Formula, Symmetry, Method, Cell volume per atom [A^3/atom]
Cr2FO3, "Pc, monoclinic", r²SCAN+U, 9.8
Lu2O5W, "C2/m, monoclinic", DFT (r2SCAN), 12.7